Cs2SiSe2S [C2/m] was studied in r2SCAN+rVV10, where its shear modulus of elasticity equals 7 GPa and its modulus of elasticity equals 19 GPa. Within DFT-r2SCAN, ScHf5 [P-62m] is found to have a magnetic moment per atom of 0.00 μ_B/atom. Within DFT-r2SCAN, LaNiSi2 [Cmcm] is found to have a theoretical density of 5.85 g/cc, an E_hull (compound itself excluded from the hull) of -25 meV per atom, a cohesive energy of the solid of 5.31 eV per atom and a Fermi-level density of states of 0.41 per eV per atom. VWNi6 [P4/mmm] was studied in DFT-r2SCAN, where its rms electron velocity at the Fermi level equals 3.75 10⁵ m/s, its plasma energy along the a direction equals 4.60 eV, its ħω_p,b equals 4.60 eV and its intraband plasma frequency for c-axis polarisation equals 3.08 eV. Sc2OSe2 [Pnma] (temperature: 300, mass of: Se, mass: 35.0) was studied in Boltzmann equation in r2SCAN, with Se's mass set to 35, where its average lattice thermal conductivity at 300 K (BTE, r2SCAN) with the atomic mass of one element changed equals 5.47 W m-1 K-1, its phonon thermal conductivity κ_ph in the highest-κ direction at 300 K, from the Boltzmann equation with r2SCAN and a modified mass for one element equals 8.45 W m-1 K-1, its κ_lat along the lowest-conductivity axis (T = 300 K, BTE, r²SCAN, mass of one atomic species changed) equals 3.80 W m-1 K-1, its ratio of κ_ph along the most conductive direction to that along the least conductive at 300 K with one element assigned a different mass (Boltzmann transport, r²SCAN meta-GGA) equals 2.23, its isotopically pure average lattice thermal conductivity at 300 K (r2SCAN, BTE, one element's mass changed) equals 5.52 W m-1 K-1 and its average phonon linewidth-to-frequency ratio at 300 K from the r2SCAN Boltzmann transport equation with the mass of one element modified equals 1.66 %. Ti2Mo2C3 [C2/m] was studied in DFT-r2SCAN, where its clean-limit London penetration depth (r2SCAN, with any spin-orbit correction) equals 57 nm, its intrinsic coherence length ξ_0 (r²SCAN, SOC-corrected where applicable) equals 2547 nm, its λ⟨ω²⟩ (r2SCAN, with any SOC correction) equals 716 meV² and its logarithmic moment ω_log of the Eliashberg spectral function at the r2SCAN level, after any spin-orbit correction equals 32.3 meV. PdSnF6 [R-3] was studied in DFT-r2SCAN, where its maximum atomic magnetic moment μ_max equals 1.46 μB, its saturation magnetisation μ_0M_s equals 0.00 T and its E(lowest non-FM order) − E(FM) equals -5 meV per magnetic atom. monoclinic Y2MoO6 was studied in r2SCAN0, where its calculated bandgap energy equals 4.60 eV. Within derived from displacements and Berry phases for the dielectric response (r2SCAN), LiLa2FeO6 [R-3] is found to have a lowest polar phonon frequency of 139 cm⁻¹. Within DFT-r2SCAN, Pt3S2 [R32] is found to have a theoretical density of 12.62 g/cc, an E_hull (compound itself excluded from the hull) of 393 meV per atom, a cohesive energy of the solid of 4.61 eV per atom and a Fermi-level density of states of 0.40 per eV per atom. Within AMSET without the carriers' screening of phonons (r2SCAN's bands fitted to HSE06's, with spin-orbit coupling), Ag2SiTe2Se [Cmc2_1] (temperature: 300, bands: hse06, carriers: holes, doping: 19) is found to have an AMSET-calculated hole mobility μ_h at 300 K of 40 cm²/(V s), an AMSET-calculated p-type mobility at 300 K along the axis with the second-highest mobility of 27 cm²/(V s), a POP share of the total hole scattering rate at 300 K (pure crystal) of 87 %, a Fröhlich scattering rate for holes in the pristine material at 300 K of 47.5 per ps, an AMSET carrier mobility at a p-type doping level of 10¹⁹ cm⁻³ and T = 300 K of 27 cm²/(V s) and an electrical conductivity σ computed with AMSET for 10¹⁹ cm⁻³ hole doping at 300 K of 44 S/cm. CaMgGe2O6 [C2/c] was studied in DFT-HSE06, where its calculated bandgap energy equals 5.17 eV. Tb2Se3 [Pnma] was studied in DFT-r2SCAN, where its volume per atom equals 24.7 Å³/atom. Within r2SCAN+DMFT at 600 K with a fixed double counting, paramagnetic, from the conductivity under 0.5 eV, Hf2Mn [Fd-3m] is found to have a DMFT plasma energy from the partial conductivity sum rule with a cutoff of 0.5 eV of 3.54 eV. Within PBEsol, for the best-conducting or the mean polarisation, Sr2SnBi2 [Immm] (wavelength: 1550, thickness: 10) is found to have a first plasmon energy E_p (best-conducting or mean polarisation) of 10.61 eV. orthorhombic Cd2SnO4 was studied in phonons at Γ and the response to a field (r2SCAN), where its static dielectric constant ε_s (AMSET input) equals 13.4 and its effective POP energy equals 57 meV. Within DFT-HSE06, Ca2HgZnS4 [I-42m] is found to have a heat of formation of -1.28 eV per atom. LiLa3MnO7 [P2_1/m] was studied in DFT-r2SCAN, where its bulk modulus equals 128 GPa. The (11-21) surface of ZrRu6P4 [P-6m2] was studied in DFT-r2SCAN, where its surface energy σ equals 2.14 J/m². LaVGe3 [P63/mmc] was studied in r2SCAN+rVV10, where its volume per atom equals 19.5 Å³/atom. Nb3N2 [R-3c] was studied in a learned potential, where its energy difference E(lowest other structure found) − E(crystal) with both relaxed by an ML potential instead of DFT equals 20 meV per atom. Within r2SCAN+rVV10, In2BiAs [I-42d] is found to have a magnetic moment per atom of 0.00 μ_B/atom. Pr2Pd3Ge5 [Ibam] was studied in DFT-r2SCAN, where its shear modulus of elasticity equals 48 GPa and its modulus of elasticity equals 126 GPa. Within Boltzmann equation in r2SCAN, YMoB4 [Pbam] is found to have a fractional contribution of intermode tunnelling to κ_ph at T = 300 K from the phonon Boltzmann equation in r2SCAN of 0.67 %, an anisotropy factor κ_lat(max)/κ_lat(min) at T = 300 K from the BTE with the r2SCAN meta-GGA of 1.25, a smallest eigenvalue of the κ_L tensor at 300 K (r2SCAN-BTE) of 39.16 W m-1 K-1, an average relative linewidth ⟨Γ/ω⟩ at 300 K from the r2SCAN phonon Boltzmann equation of 0.39 % and a Tr(κ_L)/3 (r2SCAN, T = 300 K) of 43.6 W m-1 K-1. Within DFT-HSE06, Ca4SbAsO [I4mm] is found to have a calculated bandgap energy of 1.82 eV. Hf5ZrN5 [C2/m] was studied in DFT-r2SCAN, where its ħω_p (r²SCAN) equals 4.11 eV, its electrical resistivity of a square nanowire 8 nm wide at 300 K (r2SCAN) equals 56.3 μΩ-cm, its phonon contribution to the resistivity at 77 K (Ziman formula, r2SCAN meta-GGA) equals 4.30 μΩ-cm, its Drude relaxation time at 300 K (r2SCAN) equals 7.8 fs, its temperature coefficient of the phonon-limited resistivity at 300 K equals 0.423 % per K and its r2SCAN electrical resistivity anisotropy ratio (max/min) equals 1.45. Within r2SCAN+rVV10, Sc4Sb3Se [Cmmm] is found to have a magnetic moment per atom of 0.00 μ_B/atom. SrV2(AsO4)2F2 [P1] was studied in r2SCAN+U, where its maximum atomic magnetic moment μ_max equals 1.53 μB, its saturation magnetisation μ_0M_s equals 0.00 T and its E(lowest non-FM order) − E(FM) equals -1 meV per magnetic atom. The (102) surface of BaRhSn [Pnma] was studied in DFT-r2SCAN, where its surface energy σ equals 0.60 J/m². Within r2SCAN+rVV10, CdZn4Te5 [P3m1] is found to have a lattice thermal conductivity along the a axis at 300 K from the Boltzmann transport equation with r2SCAN of 6.91 W m-1 K-1, a lattice thermal conductivity along the b axis at 300 K (BTE, r2SCAN) of 6.91 W m-1 K-1, a c-axis lattice thermal conductivity at 300 K from the Boltzmann transport equation with r2SCAN of 3.95 W m-1 K-1, a MFP below which phonons contribute 50% of κ_lat at 300 K (r²SCAN, BTE) of 88.2 nm, an average lattice thermal conductivity κ_L at 300 K without isotope scattering (Boltzmann transport equation, r2SCAN) of 6.09 W m-1 K-1 and a four-phonon scattering fraction for heat-carrying modes at 300 K from the Boltzmann transport equation with r2SCAN of 24.0 %. Within r2SCAN+rVV10, stannite-type Ag2ZnSnS4 is found to have a volume per atom of 22.6 Å³/atom. GaAlN2 [P3m1] was studied in DFT-r2SCAN, where its theoretical density equals 4.75 g/cc, its E_hull (compound itself excluded from the hull) equals 9 meV per atom and its cohesive energy of the solid equals 5.13 eV per atom.